Calculated properties

Compound & System & Theory & Lowest direct exciton binding energy [eV] & E$_{X}$ (lowest bright state) [eV] & Index of refraction at 589 nm (excitons included) \\
\hline
layered perovskite Rb$_{2}$MgF$_{4}$ & +1% [100] uniaxial strain & HSE06+BSE & 1.552 & 7.034 & 1.502 \\